Simulation summary

Compound & Symmetry & Functional & Total magnetic moment per atom [Bohr magnetons per atom] \\
\hline
NiO7W2 & Pa-3 & r²SCAN+U+rVV10 & 0.00 \\